HSE run on α-quartz silicon dioxide (space group #154), Mg–N defect pair (MgSi–NO), ground-state structure at each charge state q (remark: the supercell may bias an open shell's anisotropy; not checked against measurements) finished: formation energy sensitivity to equibiaxial tensile strain in the (001) plane for the defect with charge 0, ∂E_form/∂ε = 142 meV/%, minimum ∂E_form/∂ε over orientations, uniaxial tension along [100] with lateral relaxation, charge state 0 = -74 meV/%, rate of change of the formation energy with uniaxial-stress tensile strain along [100], q = 0, highest value over orientations = 209 meV/%
PBEsol on HSE06 geometries run on monoclinic HfO2 (space group P21/c), Sn on Hf's site next to interstitial O, charge +1, spin 1/2, about C1 symmetry, nucleus: O with 1 Sn at 2.05 Å and 2 Hf at 2.07 to 2.15 Å, 3.3 Å from the atom with the most spin finished: isotropic hyperfine parameter a for ¹⁷O = -4.84 MHz, electron–nuclear dipolar coupling constant T for ¹⁷O (A∥ = A_iso + 2T) = -2.84 MHz, quadrupolar coupling constant χ of oxygen-17 = -3.81 MHz, ∫(ρ↑ − ρ↓) dV over the atom's Voronoi cell = 0.017 electrons